Simulation summary

## GeAsSe [Pnna], Te on Se's site
HSE06 results
remark: this charge state isn't settled
distance from the Te atom to its nearest neighbour, Ge (charge +1): 2.57 Å
displacement of the Te atom from the lattice site (charge +1): 0.21 Å